The (331) surface of Ta2ReCo (space group Fm-3m) was studied in r2SCAN meta-GGA, where its surface energy equals 3.08 J/m².
triclinic Nb4WO13 (niobium tungsten oxide) (space group #1) was studied in r2SCAN meta-GGA, where its bulk modulus equals 174 GPa.
Within r2SCAN meta-GGA, the (20-1) surface of Cs4Cu2Mg2Ga2Se5S3 (space group C2) is found to have a surface energy of 0.27 J/m².
triclinic V2Mo2O11 (vanadium molybdenum oxide) (space group #1) (NSP calculation) was studied in r2SCAN+rVV10, where its calculated band gap equals 2.00 eV.
The (11-20) surface plane of trigonal TaNb2Re3 intermetallic (space group #164) was studied in r2SCAN meta-GGA, where its work function equals 4.69 eV.
The (001) surface plane of orthorhombic TmV17B36 (thulium vanadium boride) (space group #65) was studied in r2SCAN meta-GGA, where its surface energy equals 2.72 J/m².
Within r2SCAN+rVV10, orthorhombic K4AgBiSe (potassium silver bismuth selenide) (space group #74) is found to have a shear modulus of 8 GPa and a Young's modulus of 22 GPa.
Within r2SCAN+rVV10, the (42-1) surface plane of monoclinic Ag3SbTe4 (space group #12) is found to have a work function of 4.92 eV.
tetragonal Mg3In4Ga intermetallic (space group #139) was studied in r2SCAN meta-GGA, where its calculated band gap equals 0.00 eV.
Within r2SCAN+U+rVV10, triclinic Cu3(BO3)2 (space group #2) is found to have a density of 4.69 g/cm³ and an energy above competing phases of 110 meV/atom.
Within r2SCAN meta-GGA, triclinic Sc6V24C25 (scandium vanadium carbide) (space group #1) is found to have a bulk modulus of 218 GPa.
Within r2SCAN+U+rVV10, Co5Ta2Si2O14 (space group P-1) is found to have a bulk modulus of 83 GPa.
Within r2SCAN meta-GGA, Pb2Rh2O7 pyrochlore is found to have a net moment of 0.00 μB per atom.
Within r2SCAN meta-GGA, Mo15As11 (space group Cm) is found to have a volume of 17.3 Å³ per atom.
Within r2SCAN meta-GGA, cubic LaAgBiSb3O11 (space group #195) is found to have a density of 7.52 g/cm³, an energy above competing phases of 29 meV/atom and a cohesive energy of 4.58 eV/atom.
monoclinic Sm2OS2 (space group #14) was studied in r2SCAN meta-GGA, where its density equals 6.13 g/cm³ and its energy above competing phases equals 4 meV/atom.